DFT results

alpha-Al2O3 [R-3c], C on Al's site next to N on O's site / HSE (remark: C_Al–N_O(+4) has rearranged away from the named sites) / metastable (4+/3+) charge transition level above the VBM: 1.86 eV / metastable (4+/3+) charge transition level below the CBM: 6.25 eV